DFT results

an O vacancy with added H near the interface of amorphous SiO2 on amorphous InGaZnO4, 5.6 Å into the amorphous SiO2 from interface 1; HISS (remark: one site in one model; not checked against measurements); binding energy (positive if bound) relative to a free H atom (charge +1 before and after): 4.34 eV; binding energy (positive if bound) relative to a free H atom (Fermi level at the CBM of amorphous InGaZnO4): 3.92 eV
a C dangling bond (backed by three Si) with added H near the interface of nitrided SiO2 on the polar faces of 4H-SiC, 1.0 Å into the 4H-SiC from interface 2, the C face, (000-1), of 4H-SiC against nitrided SiO2; r²SCAN (remark: one site in one model; a lower structure may be missing; the same calculation in HSE06 missed its lab check); binding energy (positive if bound) relative to a free H atom (charge 0 before and after): 4.28 eV; binding energy (positive if bound) relative to a free H atom (Fermi level at the VBM of 4H-SiC): 4.28 eV; binding energy (positive if bound) relative to a free H atom (Fermi level at mid-gap of 4H-SiC): 4.28 eV; binding energy (positive if bound) relative to a free H atom (Fermi level at the CBM of 4H-SiC): 3.00 eV
V_O–H complex near the a-Al2O3/bixbyite In2O3(001) interface, 7.3 Å into the bixbyite In2O3 from interface 1; HSE (remark: one site in one model; not checked against measurements); binding energy (positive if bound) relative to a free H atom (charge +1 before and after): 2.87 eV; binding energy (positive if bound) relative to a free H atom (Fermi level at the CBM of bixbyite In2O3): 2.81 eV